Simulation summary

Q: What does r2SCAN+rVV10 give for a polar Pca2_1 Hf0.5Zr0.5O2(001) slab between the Ta faces of two TaN(111) electrodes shorted together (8 cation planes thick, ordered alloy, rock-salt TaN strained to fit the film, abrupt single-domain model, polarization counted from cubic fluorite, with 1/2 F added for each outermost cation at its top interface, polarized away from the top interface, planes counted from the interface that the polarization points away from) (remark: not checked against measurements; an electrode reconstructed)?
A: The out-of-plane polar displacement of cations relative to anions in cation layer 2 is 0.28 angstrom, the out-of-plane polar displacement of cations relative to anions in cation layer 3 is 0.30 angstrom, the out-of-plane polar displacement of cations relative to anions in cation layer 4 is 0.31 angstrom, the out-of-plane polar displacement of cations relative to anions in cation layer 5 is 0.31 angstrom, the out-of-plane polar displacement of cations relative to anions in cation layer 6 is 0.31 angstrom and the out-of-plane polar displacement of cations relative to anions in cation layer 7 is 0.31 angstrom.

Q: What does ωB97M-V/SMD//B3LYP-D4 with 12 explicit outer waters give for the ligand exchange [Ru(C5H7O2)(H2O)4]²⁺ + C5H7O2⁻ ⇄ [Ru(C5H7O2)2(H2O)2]⁺ + 2 H2O in aqueous medium (ligand, in any protonation state: acetylacetonate) (remark: this method missed its lab check; the method's mean absolute error on like measurements is 2.5 log units)?
A: The log₁₀ K_bind (25 °C) is 12.9 and the standard molar Gibbs energy of reaction at 25 °C is -73.8 kJ/mol.